First-principles data

We ran r2SCAN on Al₄NiPt₃ (space group R3, #146) (+0.5% biaxial strain in the (0001) plane) (remark: without LO-TO splitting) and found that its maximum zone-center phonon frequency (no LO-TO splitting) is 366 cm-1.
When AlIn₂Sb₃ (space group C222, #21) is calculated with PBEsol, the atomic volume is 33 Å³ per atom.
When Sn₂Cu₅Ag (space group Pm, #6) (+2% biaxial strain in the (010) plane, other dimensions held) is calculated with PBEsol, the E_strained − E_unstrained is 7.893 meV per atom and the average of the two in-plane principal stresses (tension taken as positive) is 4.378 GPa.
We ran WC on CsRu2O6 (space group Fd-3m) (remark: doubtful: it includes the strain energy of another functional's geometry) and found that its enthalpy of formation is -1.2 eV atom⁻¹.
When a 2D form of PbS (lead monosulfide) is calculated with AM05, the EA is 2.7 eV.
When Ga₂NSb (space group P4̄m2, #115) is calculated with PET-OMAD-S (machine-learned potential), the frequency of the lowest Γ-point optical mode (negative values denote imaginary frequencies) is 93.80 cm-1.
We ran PBE+D3(BJ) on SeO₂ (selenious anhydride) (space group Pmc2₁, #26) (-1% biaxial strain in the (001) plane) and found that its directionally averaged hole effective mass (harmonic mean) is 2.181 mₑ, its E_strained − E_unstrained is 0.799 meV per atom and its average of the two in-plane principal stresses (tension taken as positive) is -0.779 GPa.
When AuTi₃La₂Si₄ (space group P4̄m2, #115) (on the lattice of La2Mn3AuSi4) is calculated with r2SCAN, the DOS near E_F (about ±0.2 eV) is 0.802 states/eV per atom.